First-principles data

amorphous InGaZnO4 cooled from the melt at 3 K/ps, In atom (bonded to 6 O; 3.23 Å from the defect) at an O vacancy holding one H (charge -1; as H on metal; the missing O was bonded to 1 In and 2 Ga; nearest metals Ga at 1.6 Å, In at 1.6 Å, Ga at 2.2 Å, In at 3.1 Å and Ga at 3.6 Å) | LAK on r²SCAN geometries (remark: such values missed their lab check, which had only other elements; a learned potential made the glass; metals trap two of the electrons, and in HSE06 such forms are almost never as stable as charge +1) | ¹¹⁵In NQCC (C_Q): -256 MHz